Calculated properties

When the Ta(OH)⁺ + Cl + 2e⁻ channel in electron ionization of gaseous TaCl(OH) is calculated with B2GP-PLYP-D3(BJ)//ωB97X-D3(BJ) (remark: not checked against measurements; a ground state's spin is unsure), the Eth (thermochemical, 0 K) is 12.03 eV.
We ran r²SCAN-D4//ωB97X-D3(BJ) on the gas-phase dissociative electron attachment e⁻ + HfCp2F → HfCp2 + F⁻ (remark: not checked against measurements; a ground state's spin is unsure) and found that its Eth (thermochemical, 0 K) is 3.55 eV.
When the Br⁻ + SnF⁺ ion-pair channel of gas-phase SnFBr under electron impact is calculated with CCSD(T)//ωB97X-D3(BJ) (remark: not checked against measurements), the Eth (thermochemical, 0 K) is 7.42 eV.
We ran ωB97M-V//ωB97X-D3(BJ) on the process SeO(g) + e⁻ → Se⁺(g) + O(g) + 2e⁻ (remark: not checked against measurements) and found that its Eth (thermochemical, 0 K) is 13.99 eV.
When the gas-phase dissociative ionization e⁻ + GeCl3(NHtBu) → GeCl2(NHtBu)⁺ + Cl + 2 e⁻ is calculated with ωB97M-V//ωB97X-D3(BJ) (remark: not checked against measurements), the Eth (thermochemical, 0 K) is 11.15 eV.
When the dipolar dissociation (DD) channel e⁻ + SeCl(NCO) → [NCO]⁻ + [SeCl]⁺ + e⁻ (gas phase) is calculated with PBE0-D3(BJ)//ωB97X-D3(BJ) (remark: not checked against measurements), the Eth (thermochemical, 0 K) is 8.37 eV.
We ran ωB97M-V//ωB97X-D3(BJ) on dissociative electron capture by gaseous FeBr2(CO)2 to form the FeBr2(CO)⁻ anion and neutral CO (remark: not checked against measurements) and found that its Eth (thermochemical, 0 K) is -1.94 eV.
We ran r²SCAN-D4//ωB97X-D3(BJ) on the gas-phase dissociative electron attachment e⁻ + HfF3 → HfF2⁻ + F (remark: not checked against measurements) and found that its Eth (thermochemical, 0 K) is 6.10 eV.
When the gas-phase dissociative electron attachment e⁻ + GeHMe2Cl → GeHMe2 + Cl⁻ is calculated with B2GP-PLYP-D3(BJ)//ωB97X-D3(BJ) (remark: not checked against measurements), the Eth (thermochemical, 0 K) is 0.85 eV.
We ran PBE0-D3(BJ)//ωB97X-D3(BJ) on the gas-phase dissociative electron attachment e⁻ + InMe2(PH3) → InMe(PH3)⁻ + CH3 (remark: not checked against measurements) and found that its Eth (thermochemical, 0 K) is 1.06 eV.
We ran CCSD(T)//ωB97X-D3(BJ) on the MoOCl + H⁺ + 2e⁻ channel in the electron ionization of gas-phase Mo(O)HCl (remark: not checked against measurements; some of this molecule's thresholds have a large triples correction) and found that its Eth (thermochemical, 0 K) is 16.50 eV.
We ran CCSD(T)//ωB97X-D3(BJ) on dissociative electron capture by gaseous GaH(OH2) to form the GaH⁻ anion and neutral H2O (remark: not checked against measurements) and found that its Eth (thermochemical, 0 K) is 0.11 eV.